amorphous SiO2 with 4.1 Si-CH3 per nm², O atom (in O4Ru; bonded to Ru, and to Si of the surface) of reacted RuO4 (turned into CH3O4Ru (with CH3 from the slab, on Si)), coverage 0.69 per nm² by r²SCAN on r²SCAN+rVV10 geometries (remark: one small patch, and a learned potential made the glass; other products may be lower) → Bader charge of O (ground state) -1.25 e, Bader charge of O (with the core hole, counting its charge) -0.76 e, adsorbate's gain of Bader electrons with the core hole (which overstates the charge transfer) 0.23